First-principles data

When a surface N atom (bonded to 3 Al, and to Si of the adsorbate; level with the adsorbate-free surface's top heavy atom; one of 2 alike) beside reacted Si2H6 (split into H4Si2 (on N) and 2 × H (on Al)) on bare (10-10) face of AlN (1.08 nm⁻² coverage) is calculated with r2SCAN on r2SCAN+rVV10 geometries (remark: other products may be lower), the Bader atomic charge q(N) in the electronic ground state is -2.38 e and the net Bader charge of the core-ionized nitrogen atom, core-hole charge included is -1.78 e.
We ran r2SCAN on r2SCAN+rVV10 geometries on an N atom (in C12H33HfN4; bonded to H, 2 C and Hf) of reacted Hf(NEtMe)4 (turned into C12H33HfN4 (with H from the slab, on O)) on OH-terminated amorphous HfO2 (6.7 OH nm⁻²) (0.42 nm⁻² coverage) (remark: one small patch, and a learned potential made the glass; other products may be lower) and found that its Bader atomic charge q(N) in the electronic ground state is -1.17 e, its net Bader charge of the core-ionized nitrogen atom, core-hole charge included is -1.19 e and its Bader electron gain ΔN of the adsorbate in response to core ionization (overestimates the transferred charge) is 0.07.
When a defect pair of a N monovacancy and a Si atom occupying a B lattice site in h-boron nitride (P6_3/mmc, hexagonal) (-2 charge state, lattice parameters fixed at experimental values) is calculated with r2SCAN meta-GGA, the mean QTAIM charge q(N) of 2 atoms 2.8 Å from the centre of the defect is -2.24 e, the Bader charge on a single N atom at 2.9 Å from the defect centre is -2.21 e, the mean QTAIM charge q(B) of 2 atoms 3.1 Å from the centre of the defect is 2.20 e, the mean QTAIM charge q(N) of 2 atoms 3.1 Å from the centre of the defect is -2.22 e and the Bader charge on a single N atom at 3.2 Å from the defect centre is -2.21 e.
We ran r2SCAN on r2SCAN+rVV10 geometries on an N atom (in C8H21N3Ta; bonded to 2 H and Ta) of the adsorbed product of the step N-Ta(NtBu)(NEt2)2* + NH3 → N-Ta(NtBu)(NH2)(NEt2)* + HNEt2 (earlier: Ta(NtBu)(NEt2)3 binds at N-H and loses NEt2 as HNEt2) on β-Si3N4(0001) with 6.0 NH2 and 6.0 NH per nm² (coverage 0.67 per nm²) (remark: the product may have lower forms) and found that its Bader atomic charge q(N) in the electronic ground state is -1.38 e, its net Bader charge of the core-ionized nitrogen atom, core-hole charge included is -1.26 e and its Bader electron gain ΔN of the adsorbate in response to core ionization (overestimates the transferred charge) is 0.15.
We ran r2SCAN meta-GGA on a defect pair of a N antisite on the O site and a C atom occupying a N lattice site in sinoite (disilicon dinitride oxide) (net charge +2 e) and found that its Bader charge on a single N atom at 3.7 Å from the defect centre is -2.30 e, its Bader charge on a single Si atom at 3.8 Å from the defect centre is 3.14 e, its Bader charge on a single N atom at 3.9 Å from the defect centre is -2.29 e and its Bader charge on a single O atom at 4.1 Å from the defect centre is -1.62 e.
We ran r2SCAN on r2SCAN+rVV10 geometries on an N atom (bonded to 3 C, and to Co of the surface) of intact adsorbed NMe3 on bare Co(0001) surface (1.19 nm⁻² coverage) and found that its Bader atomic charge q(N) in the electronic ground state is -1.10 e, its net Bader charge of the core-ionized nitrogen atom, core-hole charge included is -1.14 e and its Bader electron gain ΔN of the adsorbate in response to core ionization (overestimates the transferred charge) is 0.35.
When a single N atom inserted into amorphous Ti35Si22N43 (in one cell, at the most stable site, with nearby atoms Si 1.69, Ti 1.98, Ti 2.04, Ti 2.11 Å away) is calculated with r2SCAN meta-GGA (remark: a learned potential made the glass), the N Bader charge is -1.87 e, the estimated partial volume per N atom is 7.4 Å³, the change in the cell's magnetic moment on adding N is -0.70 μ_B and the displacement of the most displaced host atom (Ti) is 0.41 Å.
When an N atom (in C2H6N; bonded to 2 C, and to 2 W of the surface) of the adsorbed product of the step Ta(NMe2)5 → Ta(NMe2)4* + NMe2* on bare W(110) surface (0.88 nm⁻² coverage) is calculated with r2SCAN on r2SCAN+rVV10 geometries (remark: the product may have lower forms), the Bader atomic charge q(N) in the electronic ground state is -1.26 e, the net Bader charge of the core-ionized nitrogen atom, core-hole charge included is -1.21 e and the Bader electron gain ΔN of the adsorbate in response to core ionization (overestimates the transferred charge) is 0.61.
When an N atom (in C2H8N, which has no bond to the surface; bonded to 2 H and 2 C; donating 2 H bonds to S) of reacted HNMe2 (turned into C2H8N (with H from the slab, with no bond to the surface)) on zinc-blende ZnS(110) with a monolayer of H2S (one per top-layer Zn) that is one-third dissociated to SH and H (0.82 nm⁻² coverage) is calculated with r2SCAN on r2SCAN+rVV10 geometries (remark: the surface is metastable, as it has a lower form; other products may be lower), the Bader atomic charge q(N) in the electronic ground state is -1.21 e, the net Bader charge of the core-ionized nitrogen atom, core-hole charge included is -1.24 e and the Bader electron gain ΔN of the adsorbate in response to core ionization (overestimates the transferred charge) is 0.25.
We ran r2SCAN on r2SCAN+rVV10 geometries on an N atom (bonded to 2 C and Zr, and to Si of the surface; one of 2 alike) of intact adsorbed Zr(NMe2)4 on dried non-crystalline SiO2 with strained, surface-exposed Si and free OH at an areal density of 1.4 nm⁻² (0.69 nm⁻² coverage) (remark: one small patch, and a learned potential made the glass; the surface is metastable, as it has a lower form) and found that its Bader atomic charge q(N) in the electronic ground state is -1.46 e, its net Bader charge of the core-ionized nitrogen atom, core-hole charge included is -1.29 e, its Bader electron gain ΔN of the adsorbate in response to core ionization (overestimates the transferred charge) is 0.17 and its difference between the highest and lowest initial-state N 1s shifts of like atoms is 0.11 eV.
We ran r2SCAN on r2SCAN+rVV10 geometries on an N atom (bonded to 2 C and Ta, and to Al of the surface; one of 2 alike) of intact adsorbed Ta(NtBu)(NEt2)3 on bare α-Al2O3 (0001) substrate (0.73 nm⁻² coverage) (remark: partly dissociated, with a bond stretched by over 18%) and found that its Bader atomic charge q(N) in the electronic ground state is -1.45 e, its net Bader charge of the core-ionized nitrogen atom, core-hole charge included is -1.29 e, its Bader electron gain ΔN of the adsorbate in response to core ionization (overestimates the transferred charge) is 0.14 and its difference between the highest and lowest initial-state N 1s shifts of like atoms is 0.15 eV.
When an N atom (in a molecule with no bond to the surface; bonded to 2 C and Si) of intact adsorbed SiH3(NiPr2) on bare Rh(111) surface (1.01 nm⁻² coverage) is calculated with r2SCAN on r2SCAN+rVV10 geometries (remark: at best metastable, as a reacted form is lower), the Bader atomic charge q(N) in the electronic ground state is -1.55 e.